crystal	symmetry	method	static dielectric constant for point-charge screening
rubidium copper vanadium sulfide Rb2CuVS4	Fddd	r²SCAN	7.2